According to MEAM (force field), CoCu7 in P21/m has a bulk modulus of 152 GPa.
At the r2SCAN level, PdSnS in #198 (remark: doubtful: the gap is so narrow that the bands may be inverted) shows an electron effective mass of 1.17 electron masses.
At the r2SCAN level, the (1 0 0) surface of Pd3Se in #63 (11.5 Å film) shows a surface energy of 1.36 J/m².
At the PBEsol level, Pd substituting for Ni in TaNi4Cu in F-43m (1 in 16) shows a density of states within about 0.4 eV of the Fermi level of 0.708 states/eV per atom.
According to PBEsol+DMFT, a neutral missing molybdenum atom in TaMoC2 in #164 (36-atom cell) has a largest lasting moment of a d shell in the paramagnet of 0.177 μB and a largest instantaneous moment of a d shell of 1.743 μB.
At the PBEsol level, AlGaBi2S4 in #12 shows a computed band gap of 0.00 eV.
At the AM05 level, Mg3Ge2 in P4/mbm shows a density of states within about 0.4 eV of the Fermi level of 0.298 states/eV per atom.
According to r2SCAN-L, a neutral tin self-interstitial in SnGe7Si4 in #6 (24-atom cell, from the pure elements) (remark: doubtful: it includes the strain energy of another functional's geometry) has a formation energy of 4.00 eV.